compound  space group  case  theory  remark  conduction-band effective mass [m_e]
ScGaO3  #156  -  PBE  -  0.32
PbGe3Si2N8  #6  -  PW91  -  0.33
TiZrBa2O6  #38  -0.5% uniaxial strain along [100]  LDA  -  0.71
monoclinic TaLaO4  #14  -  r2SCAN  doubtful  0.98
Al3Ga2InN6  #8  at 4 GPa  PBE  -  0.22
Zr2Pb3O7  #139  at 3 GPa  PBE  -  0.39
Al2YLuO6  #44  -  r²SCAN+D3(BJ)  -  0.79
PbLi2GeS4  #82  -1% biaxial strain in the (001) plane  PBEsol  -  0.89
TiZrSr2O6  #38  started as Amm2  PBE  doubtful  0.79
SnGeSeTe  #26  +1% biaxial strain in the (100) plane  r²SCAN+rVV10  -  0.25
TaVO5  Pm  -  PBE  doubtful  0.84
PbCdSSe  R3m  -  r²SCAN+rVV10  -  0.23
half-Heusler PtTiGe  -  -0.8% biaxial strain in the (001) plane  WC  doubtful  0.51
Al5P4As  #44  -1% uniaxial strain along [100]  WC  doubtful  0.32
AlGa5P6  #156  -  PBEsol  -  0.34
SnS2  -  sheet, +3% biaxial strain in its plane  rSCAN  -  0.40
TiCs2Ge3O9  #176  +1.5% biaxial strain in the (0001) plane, other dimensions held  PBE  -  0.90
WPbO5  #6  on the lattice of HfWO5  mBJ  -  0.54
Zn3CdO4  #8  -  LDA  doubtful: the gap is so narrow that the bands may be inverted  0.07
AlGa2InO6  #146  +0.5% uniaxial strain along [1-100]  SCAN  -  0.26
SnGeSi2O8  #6  at 2.5 GPa  revPBE+D3(BJ)  -  0.32
GeSnS2Se2  -  sheet, -1.2% biaxial strain in its plane  PBE+D3(BJ)  doubtful: the gap is so narrow that the bands may be inverted  0.33
B2Al2P3As  #38  -  PBE  doubtful  0.51
Zn2SeTe  #156  -  WC  -  0.08
BaNiF4  Cmc21  +0.75% uniaxial strain along [100]  PBEsol  doubtful  1.66
SnSi3O8  P3m1  on the lattice of GeSi3O8  PBE  -  0.94
GeS2  -  sheet  LAK  -  0.31
Cd2CaP2  #164  -  PBEsol  -  0.11
TaZnLaSrO6  #216  -  PBE  doubtful  7.92
Na2O  #224  at 2 GPa  LDA  -  0.23
Sn3SiC4  #215  -  PBEsol  doubtful: the k-points may have missed a band edge, or a crossing of bands  0.72
TiCdTl2Te4  #121  -  PBE  doubtful  0.42